r2SCAN gives trigonal ordered KSe₀.₂₅S₀.₇₅ (space group P3m1) a mh* (harmonic average over directions) of 1.135 mₑ, a frequency of the highest optical mode at Γ in the computed cell of 452.4 cm-1 and a mixing enthalpy with respect to P63/mmc KS and P63/mmc KSe of 4.922 meV per atom.

r2SCAN+D4 predicts that tetragonal Cs₄TlF₅ (space group I4) has a mh* (harmonic average over directions) of 2.389 mₑ.

r2SCAN+rVV10 gives Ba2AgAsO6 (space group I4/m) a mh* (harmonic average over directions) of 2.734 mₑ.

r2SCAN predicts that rhombohedral Rb₂InBiI₆ (space group R-3) has a mh* (harmonic average over directions) of 0.167 mₑ.

HSE06 predicts that tetragonal BeCd₄Te₅ (space group I-4) has a mh* (harmonic average over directions) of 0.251 mₑ.

r2SCAN predicts that tetragonal In₂B₃N₅ (space group I-4m2) (remark: doubtful) has a mh* (harmonic average over directions) of 0.500 mₑ.

r2SCAN gives orthorhombic KNO₂ (space group Amm2) (remark: doubtful) a mh* (harmonic average over directions) of 2.966 mₑ.

r2SCAN predicts that cubic K₂GeF₆ (remark: doubtful) has a mh* (harmonic average over directions) of 4.575 mₑ.

r2SCAN+D4 gives NaSrAlH6 (space group F-43m) a mh* (harmonic average over directions) of 0.641 mₑ.

r2SCAN gives Ti2Si3C5 (space group P3m1) a mh* (harmonic average over directions) of 0.537 mₑ.

PBEsol gives tetragonal Li₅AuO₂Te (space group P4/mmm) (remark: doubtful) a mh* (harmonic average over directions) of 0.413 mₑ.

r2SCAN gives tetragonal Ti₄Pt₄SnSi₃ (space group I-42m) a mh* (harmonic average over directions) of 0.699 mₑ.

r2SCAN predicts that monoclinic K₂LiScI₃Br₃ (space group Cm) (remark: doubtful) has a mh* (harmonic average over directions) of 1.324 mₑ.

r2SCAN gives Cs2SbO3F (space group I4mm) a mh* (harmonic average over directions) of 1.473 mₑ.

PBEsol predicts that rhombohedral Ca₂LiO₂Br (space group R-3m) has a mh* (harmonic average over directions) of 0.899 mₑ, a VRH shear modulus G of 21.43 GPa, a polycrystalline Young's modulus (Hill) of 57.45 GPa, an elastic constant C11 of 108.8 GPa and an elastic constant C12 of 44.24 GPa.

rMS-RPBEl gives tetragonal Li₂HgSiSe₄ (space group I-42m) a mh* (harmonic average over directions) of 1.447 mₑ.

r2SCAN gives rhombohedral Na₂CaSnCl₆ (space group R3) a mh* (harmonic average over directions) of 3.360 mₑ.

HISS gives monoclinic Ag₂CdSnSe₂S₂ (space group Pm) a mh* (harmonic average over directions) of 0.390 mₑ and a mixing enthalpy with respect to Pm Ag₂CdSnS₄ and Pm Ag₂CdSnSe₄ of 14.35 meV per atom.

PBEsol gives orthorhombic Cs₂AgSb (space group Cmcm) a mh* (harmonic average over directions) of 1.208 mₑ, a VRH shear modulus G of 5.83 GPa, a polycrystalline Young's modulus (Hill) of 15.51 GPa, a frequency of the highest optical mode at Γ in the computed cell of 191.9 cm-1, a Hill-averaged Poisson ratio of 0.330 and a longitudinal acoustic velocity (polycrystalline average) of 2.118 km/s.

PBEsol predicts that CoTaO3 (space group R-3) (remark: doubtful: the gap is so narrow that the bands may be inverted) has a mh* (harmonic average over directions) of 6.484 mₑ.

PBEsol gives Cs2TeI6 (space group Fm-3m) (remark: doubtful) a mh* (harmonic average over directions) of 0.747 mₑ.

r2SCAN predicts that triclinic InSb₂Se (space group P-1) (remark: doubtful) has a mh* (harmonic average over directions) of 0.553 mₑ.

r2SCAN predicts that tetragonal RbKTe (space group P4/nmm) (remark: doubtful) has a mh* (harmonic average over directions) of 1.473 mₑ.

LAK predicts that tetragonal In₂GaP₂Sb (space group I-4m2) has a mh* (harmonic average over directions) of 0.156 mₑ.